DFT results

| Formula | Space group | System | Method | Result |
|---|---|---|---|---|
| (100) orthorhombic InRu₃Sc₂ surface | Cmmm | 8.8 Å thick | DFT (PBEsol) | surface energy 2.1 J/m² |
| orthorhombic Lu₆PS₄ | Cmcm | - | HSE06 hybrid DFT | density of states within about 0.4 eV of the Fermi level 0.402 states/eV per atom |
| orthorhombic HgAl₅Nb₆Hf₃ | Amm2 | dopant pair: middle | DFT (PBEsol) | density of states within about 0.4 eV of the Fermi level 0.726 states/eV per atom; interaction energy of the pair (negative for attraction) -0.129 eV |
| trigonal Zn₈Ca₃Sr | P3m1 | neutral Sr-on-Ca antisite defect (Sr_Ca) (next to 3 Ca, 1 Sr and 12 Zn), 36-atom cell, μi = μi(pure element) | r2SCAN meta-GGA | formation energy 0.3 eV |